First-principles data

| Formula | Space group | Case | Theory | Remark | Result |
|---|---|---|---|---|---|
| AlSc | No. 221 | vacancy-mediated vanadium diffusion, substituting for Al, as a complex with a vacant Al site | RPBE on r²SCAN geometries | not checked against measurements; the whole cell distorts, so it may depend on the cell's size; an upper bound; activation energies built on it missed their lab check | migration energy for three-dimensional diffusion 2.54 eV; highest transition-state energy among the impurity hops, referenced to the ground-state impurity–vacancy complex 1.81 eV |
| vanadium(III) nitride (VN) | No. 187 | vacancy-mediated Re diffusion, V-site substitutional–vacancy pair, vacancy also on the V site | PBEsol on r²SCAN geometries | not checked against measurements; activation energies built on it missed their lab check | activation energy for migration in the [001] direction 3.04 eV; upper bound on the 3D migration barrier 4.50 eV; highest transition-state energy among the impurity hops, referenced to the ground-state impurity–vacancy complex 3.04 eV |
| ditantalum carbide (Ta₂C) | No. 164 | Na diffusing interstitially | RPBE on r²SCAN geometries | not checked against measurements | migration energy in the (001) plane 1.81 eV; upper bound on the 3D migration barrier 4.11 eV; highest saddle-point energy along the Na diffusion path relative to bulk Na 10.32 eV |
| molybdenum mononitride (MoN) | No. 62 | Fe diffusing interstitially, b < c < a | optB86b-vdW on r²SCAN geometries | not checked against measurements; the perfect host can distort, which makes this less sure | activation energy for migration in the [010] direction 3.85 eV; upper bound on the 3D migration barrier 4.30 eV; highest saddle-point energy along the Fe diffusion path relative to bulk Fe 7.12 eV |
| zinc monoxide (ZnO) | - | S diffusing interstitially, path: the lowest for long-range travel, charge 0 | GGA-PBEsol | not checked against measurements | E_mig 0.64 eV |
| Nb₄N₃ | No. 139 | Si diffusing interstitially | RPBE on r²SCAN geometries | not checked against measurements | migration energy in the (001) plane 3.33 eV; upper bound on the 3D migration barrier 3.63 eV; highest saddle-point energy along the Si diffusion path relative to bulk Si 6.26 eV |
| c-boron nitride | - | diffusion of B-site Hf via B vacancies, path: the lowest for long-range travel, charge -2 | HSE | not checked against measurements | E_mig 5.22 eV; migration volume (positive if pressure raises the barrier) 1.0 Å^3; biaxial strain sensitivity of the activation energy for migration, (001) plane, tension positive, signed minimum over orientations -159 meV/%; highest slope of migration energy vs. tensile biaxial strain in the (001) plane among hop orientations 188 meV/%; min. dE_m/dε over orientations (uniaxial stress ∥ [110], tensile ε > 0) -236 meV/%; maximum strain derivative of the migration barrier over orientations, uniaxial stress along [110] (tensile strain positive) 225 meV/% |
| AlMo₃ | No. 223 | vacancy-mediated Au diffusion, substituting for Mo, as a complex with a vacant Mo site | optB86b-vdW on r²SCAN geometries | not checked against measurements; an upper bound; activation energies built on it missed their lab check | activation energy for migration in the [010] direction 3.53 eV; upper bound on the 3D migration barrier 4.00 eV; highest transition-state energy among the impurity hops, referenced to the ground-state impurity–vacancy complex 2.42 eV |
| iridium(IV) oxide (IrO₂) | No. 136 | vacancy-mediated Co diffusion, substituting for Ir, as a complex with a vacant Ir site | RPBE on r²SCAN geometries | not checked against measurements; a lower path may be missing; activation energies built on it missed their lab check | activation energy for migration in the [1-10] direction 3.70 eV; upper bound on the 3D migration barrier 3.70 eV; highest transition-state energy among the impurity hops, referenced to the ground-state impurity–vacancy complex 1.92 eV |
| TiC | Fm-3m | Ti migration by the vacancy mechanism, self-diffusion | RPBE on r²SCAN geometries | not checked against measurements; a lower path may be missing; activation energies built on it missed their lab check | migration energy for three-dimensional diffusion 4.56 eV |
| titanium diboride (TiB₂) | No. 191 | Ga diffusing interstitially | optB86b-vdW on r²SCAN geometries | not checked against measurements | migration energy in the (001) plane 2.81 eV; migration energy for three-dimensional diffusion 3.02 eV; energy of the true interstitial relative to the lowest-energy configuration, in which it occupies a host site 2.43 eV; E_m for the direct interstitial mechanism, solute never residing on a host site 0.37 eV |
| diffusion of the pair of substitutional S and a vacancy on Ni sites in bulk fluorite NiSi2 | - | - | RPBE | not checked against measurements; the defect's lowest form includes an antisite, and might come apart; a path might leave an antisite behind | E_mig 2.17 eV |
| zirconium(III) nitride (ZrN) | No. 225 | Os diffusing interstitially | optB86b-vdW on r²SCAN geometries | not checked against measurements | migration energy for three-dimensional diffusion 0.44 eV; highest saddle-point energy along the Os diffusion path relative to bulk Os 10.40 eV; energy of the true interstitial relative to the lowest-energy configuration, in which it occupies a host site 0.00 eV; E_m for the direct interstitial mechanism, solute never residing on a host site 0.44 eV |
| cubic yttrium sesquioxide | No. 206 | Ti diffusing interstitially, path: the lowest for long-range travel, charge +2 | r²SCAN | not checked against measurements | E_mig 2.09 eV; migration volume (positive if pressure raises the barrier) 3.8 Å^3 |
| transport of a substitutional Ti atom with an accompanying vacancy on the Rh sublattice along the Σ3 (111)[1-10] symmetric tilt grain boundary of CsCl-prototype RhAl | - | - | RPBE | not checked against measurements; a path might leave an antisite behind; not relaxed in its magnetic state | energy barrier to migration along [1-10] 2.12 eV; energy barrier to migration along [11-2] 2.12 eV; excess migration barrier over bulk for the easiest direction -1.29 eV; migration barrier in the easiest direction minus the bulk's, plus the segregation energy -2.86 eV |
| TiSi2 | Fddd | V migration by the interstitial mechanism, axes a < b < c | RPBE on r²SCAN geometries | not checked against measurements | migration energy for three-dimensional diffusion 0.61 eV; highest saddle-point energy along the V diffusion path relative to bulk V 3.12 eV |
| niobium diboride (NbB₂) | No. 191 | Sn diffusing interstitially | RPBE on r²SCAN geometries | not checked against measurements | migration energy in the (001) plane 2.02 eV; upper bound on the 3D migration barrier 4.66 eV; highest saddle-point energy along the Sn diffusion path relative to bulk Sn 14.60 eV; energy of the true interstitial relative to the lowest-energy configuration, in which it occupies a host site 0.57 eV; E_m for the direct interstitial mechanism, solute never residing on a host site 4.19 eV |
| diffusion of the O self-interstitial along the (120) twin boundary in monoclinic HfO2 | - | charge -2 | r²SCAN | this method missed its lab check; no finite-size charge correction | energy barrier to migration along [001] 0.29 eV |
| diffusion of the pair of substitutional Ta and a vacancy on Al sites in bulk Al3Sc | - | - | RPBE | the same calculation in r2SCAN missed its lab check | E_mig 1.52 eV |
| gallium monophosphide (GaP) | - | Ti diffusing interstitially, path: the lowest for long-range travel, charge +1 | GGA-PBEsol | not checked against measurements | E_mig 1.75 eV; migration volume (positive if pressure raises the barrier) 11.3 Å^3; biaxial strain sensitivity of the activation energy for migration, (001) plane, tension positive, signed minimum over orientations -70 meV/%; highest slope of migration energy vs. tensile biaxial strain in the (001) plane among hop orientations -58 meV/%; min. dE_m/dε over orientations (uniaxial stress ∥ [110], tensile ε > 0) -57 meV/%; maximum strain derivative of the migration barrier over orientations, uniaxial stress along [110] (tensile strain positive) 0 meV/% |
| moly disilicide (MoSi₂) | No. 139 | Fe diffusing interstitially | PBEsol on r²SCAN geometries | not checked against measurements | migration energy in the (001) plane 2.57 eV; migration energy for three-dimensional diffusion 2.63 eV |
| ZrSiO4 | I41/amd | Sb migration by the interstitial mechanism, path: the lowest for long-range travel along one line, charge +3 | GGA-PBEsol | not checked against measurements | E_mig 1.37 eV; migration volume (positive if pressure raises the barrier) -2.5 Å^3; strain derivative of the migration barrier for biaxial strain in the (001) plane (tensile positive) 24 meV/%; dE_m/dε (uniaxial stress ∥ [100], tensile ε > 0) 12 meV/% |
| trimolybdenum silicide (Mo₃Si) | No. 223 | Pt diffusing interstitially | RPBE on r²SCAN geometries | not checked against measurements; a lower, disordered structure isn't counted | migration energy for three-dimensional diffusion 1.37 eV; highest saddle-point energy along the Pt diffusion path relative to bulk Pt 6.68 eV |
| tantalum(III) nitride (TaN) | No. 189 | Au diffusing interstitially | RPBE on r²SCAN geometries | not checked against measurements | activation energy for migration in the [001] direction 3.12 eV; upper bound on the 3D migration barrier 3.40 eV; energy of the true interstitial relative to the lowest-energy configuration, in which it occupies a host site 0.66 eV; E_m for the direct interstitial mechanism, solute never residing on a host site 2.73 eV |
| Al₃Ru₂ | No. 139 | vacancy-mediated Rh diffusion, starting from Rh_Al + V_Al, lowest-energy pair with Rh moved to the Ru site | RPBE on r²SCAN geometries | not checked against measurements; an upper bound; activation energies built on it missed their lab check | migration energy in the (001) plane 1.34 eV; upper bound on the 3D migration barrier 3.29 eV; highest transition-state energy among the impurity hops, referenced to the ground-state impurity–vacancy complex 1.23 eV |
| zincblende carborundum | - | diffusion of Si-site Se via Si vacancies, path: the lowest for long-range travel, charge +1 | DD-r²SCAN | not checked against measurements | E_mig 6.36 eV; migration volume (positive if pressure raises the barrier) 10.8 Å^3; biaxial strain sensitivity of the activation energy for migration, (001) plane, tension positive, signed minimum over orientations -308 meV/%; highest slope of migration energy vs. tensile biaxial strain in the (001) plane among hop orientations -79 meV/%; min. dE_m/dε over orientations (uniaxial stress ∥ [110], tensile ε > 0) -167 meV/%; maximum strain derivative of the migration barrier over orientations, uniaxial stress along [110] (tensile strain positive) 25 meV/% |
| rhenium (Re) | No. 194 | vacancy-mediated Sn diffusion, substituting for Re, as a complex with a vacant Re site | PBEsol on r²SCAN geometries | not checked against measurements | migration energy in the (001) plane 2.03 eV; upper bound on the 3D migration barrier 2.09 eV; highest transition-state energy among the impurity hops, referenced to the ground-state impurity–vacancy complex 1.07 eV; solute–vacancy binding energy (positive = attractive) 0.58 eV |
| V2AlC | P63/mmc | Ca migration by the vacancy mechanism, on Al's site, paired with a vacancy of Al | r²SCAN | not checked against measurements; an upper bound; activation energies built on it missed their lab check | migration energy in the (001) plane 0.75 eV; highest transition-state energy among the impurity hops, referenced to the ground-state impurity–vacancy complex 0.08 eV |
| transport of a substitutional Ag atom with an accompanying vacancy on the Al sublattice along the Σ3 (112)[1-10] symmetric tilt grain boundary of CsCl-prototype IrAl | - | - | GGA-PBEsol | not checked against measurements; a path might leave an antisite behind | energy barrier to migration along [11-1] 3.17 eV; excess migration barrier over bulk for the easiest direction -0.42 eV; migration barrier in the easiest direction minus the bulk's, plus the segregation energy -0.66 eV |
| diffusion of the interstitial H along the coincidence interface of Si-terminated CoSi2(111) with Ta-terminated WC-type TaN(0001) | - | 7:12 coincidence cell, rotation angle 10.9°, TaN strained by -2.2% and -2.2% | r²SCAN | this method missed its lab check; an idealized interface | energy barrier to migration along [-101] 1.10 eV; energy barrier to migration along [1-21] 1.10 eV; excess migration barrier over bulk for the easiest direction 0.89 eV; migration barrier in the easiest direction minus the bulk's, plus the segregation energy -0.37 eV |
| tungsten silicide (WSi₂) | No. 139 | Nb diffusing interstitially | optB86b-vdW on r²SCAN geometries | not checked against measurements | migration energy in the (001) plane 1.87 eV; upper bound on the 3D migration barrier 3.55 eV; energy of the true interstitial relative to the lowest-energy configuration, in which it occupies a host site 0.60 eV; E_m for the direct interstitial mechanism, solute never residing on a host site 1.35 eV |
| tantalum disilicide (TaSi₂) | No. 180 | Ga diffusing interstitially | RPBE on r²SCAN geometries | not checked against measurements | activation energy for migration in the [001] direction 0.61 eV; migration energy for three-dimensional diffusion 0.66 eV; highest saddle-point energy along the Ga diffusion path relative to bulk Ga 4.96 eV; energy of the true interstitial relative to the lowest-energy configuration, in which it occupies a host site 0.22 eV; E_m for the direct interstitial mechanism, solute never residing on a host site 1.40 eV |